Formula  Symmetry  Theory  Result
τ-Ni₂₀AlB₁₄  -  r2SCAN meta-GGA  shortest B–B distance 1.81 angstrom; Ni–B nearest-neighbor distance 2.03 angstrom; Ni–Al nearest-neighbor distance 2.50 angstrom
Zr₆NiPb₂  P6̄2m  r2SCAN meta-GGA  Zr–Ni nearest-neighbor distance 2.62 angstrom; Zr–Pb nearest-neighbor distance 3.05 angstrom
Na3Al(HPO4)(PO4)(OH)  C2/m  r2SCAN meta-GGA  H–O nearest-neighbor distance 0.96 angstrom; P–O nearest-neighbor distance 1.51 angstrom; Al–O nearest-neighbor distance 1.86 angstrom; Na–O nearest-neighbor distance 2.17 angstrom
Sr2Au2Sn  Immm  r2SCAN meta-GGA  shortest Au–Au distance 2.81 angstrom; Au–Sn nearest-neighbor distance 2.96 angstrom; Sr–Au nearest-neighbor distance 3.25 angstrom
Y2PdCu  P21/m  r2SCAN meta-GGA  Pd–Cu nearest-neighbor distance 2.76 angstrom; Y–Cu nearest-neighbor distance 2.91 angstrom
LaSiBr  P-3m1  r2SCAN+rVV10  shortest Si–Si distance 2.40 angstrom; La–Br nearest-neighbor distance 3.08 angstrom
MgMnAu₂  Fm3̄m  r2SCAN meta-GGA  Mg–Au nearest-neighbor distance 2.80 angstrom; Mn–Au nearest-neighbor distance 2.80 angstrom
Fe₁₀GaB₃  Fm3̄m  r2SCAN meta-GGA  Fe–B nearest-neighbor distance 2.10 angstrom; Fe–Ga nearest-neighbor distance 2.49 angstrom
Zr₂Au₆Al  C2/m  r2SCAN meta-GGA  Au–Al nearest-neighbor distance 2.84 angstrom; Zr–Au nearest-neighbor distance 2.85 angstrom
NaNpCl₆  C2/m  r2SCAN+rVV10  Np–Cl nearest-neighbor distance 2.51 angstrom; Na–Cl nearest-neighbor distance 2.77 angstrom
Sr₂ScPt₇P₃  I4̄m2  r2SCAN meta-GGA  Pt–P nearest-neighbor distance 2.36 angstrom; shortest Pt–Pt distance 2.83 angstrom; Sc–Pt nearest-neighbor distance 2.83 angstrom; Sr–P nearest-neighbor distance 3.08 angstrom
AgCuHfSe₃  Cmcm  r2SCAN meta-GGA  Cu–Se nearest-neighbor distance 2.39 angstrom; Hf–Se nearest-neighbor distance 2.67 angstrom; Ag–Se nearest-neighbor distance 2.97 angstrom
Ag2SnCl6  R-3  r2SCAN+rVV10  Sn–Cl nearest-neighbor distance 2.46 angstrom; Ag–Cl nearest-neighbor distance 2.64 angstrom
Rb2V4O9  P42/m  r2SCAN+U  V–O nearest-neighbor distance 1.63 angstrom; Rb–O nearest-neighbor distance 3.05 angstrom
Ba₂AgAl₃Sn₄  P4̄m2  r2SCAN meta-GGA  Al–Sn nearest-neighbor distance 2.72 angstrom; Ag–Sn nearest-neighbor distance 2.87 angstrom; Ba–Ag nearest-neighbor distance 3.66 angstrom
Rb₂K₃AuP₂  P6₃/mmc  r2SCAN+rVV10  Au–P nearest-neighbor distance 2.38 angstrom; K–Au nearest-neighbor distance 3.26 angstrom; K–P nearest-neighbor distance 3.29 angstrom; Rb–P nearest-neighbor distance 3.38 angstrom
C₁₂H₁₆O₃S  P2₁  r2SCAN+rVV10  C–H nearest-neighbor distance 1.08 angstrom; shortest C–C distance 1.39 angstrom; C–O nearest-neighbor distance 1.41 angstrom; O–S nearest-neighbor distance 1.50 angstrom
TaFe₆P₄  P6̄m2  r2SCAN meta-GGA  Fe–P nearest-neighbor distance 2.16 angstrom; Ta–P nearest-neighbor distance 2.68 angstrom
Cr₂PdPt₅  Pbam  r2SCAN meta-GGA  Cr–Pt nearest-neighbor distance 2.75 angstrom; Pd–Pt nearest-neighbor distance 2.75 angstrom; shortest Pt–Pt distance 2.75 angstrom
Ce3CuS6  Cmc21  r2SCAN meta-GGA  Cu–S nearest-neighbor distance 2.30 angstrom; Ce–S nearest-neighbor distance 2.73 angstrom
Na₂AcIrH₈  P3̄m1  r2SCAN meta-GGA  Ir–H nearest-neighbor distance 1.67 angstrom; Na–H nearest-neighbor distance 2.28 angstrom; Ac–H nearest-neighbor distance 2.67 angstrom
TaSn₂  I4/mcm  r2SCAN meta-GGA  shortest Ta–Ta distance 2.78 angstrom; Ta–Sn nearest-neighbor distance 2.96 angstrom
FrUSbO₆  Imma  r2SCAN meta-GGA  Sb–O nearest-neighbor distance 1.96 angstrom; U–O nearest-neighbor distance 2.05 angstrom; Fr–O nearest-neighbor distance 3.26 angstrom
Nb₂AuZn  P2₁/m  r2SCAN meta-GGA  Nb–Zn nearest-neighbor distance 2.67 angstrom; Au–Zn nearest-neighbor distance 2.69 angstrom